DFT results

At the DFT-HSE06 level, near-interface Sn_In in an a-HfO₂/a-In₂O₃ stack (3.0 Å from interface 1 on the amorphous In₂O₃ side) (remark: one site in one model; shallow levels aren't counted; includes a wider rearrangement of the stack) shows a stable charge state at the VBM of amorphous In₂O₃ of 3 e and a thermodynamically stable charge state for EF at the a-In₂O₃ CBM of 1 e.